DFT results

Compound  Symmetry  Theory  States at the Fermi level [per eV per atom]
monoclinic U2Re2C3  C2/m, no. 12  r2SCAN  0.49
rhombohedral Pd4Ga3  R-3, no. 148  r2SCAN  0.31